First-principles data

| Crystal | Space group | System | Functional | Remark | ¹¹⁹Sn isotropic hyperfine parameter [MHz] | Anisotropic ¹¹⁹Sn hyperfine coupling constant b (A∥ = a + 2b) [MHz] |
|---|---|---|---|---|---|---|
| rutile stannic oxide | P42/mnm, tetragonal | Sb_Sn–V_Sn pair, charge -2, spin 1/2, about C1 symmetry, nucleus: Sn with 6 O at 2.06 to 2.07 Å, 3.56 Å from the atom with the most spin | r2SCAN on HSE06 geometries | not fully relaxed; the isotropic part lacks core polarization | 35.1 | -1.04 |